Crystal; Space group; Theory; Volume per atom [Å³/atom]
tetragonal MgGaGe; P4/nmm; GGA-PBE; 20.5
orthorhombic YCoGe; Pnma; r²SCAN; 17.9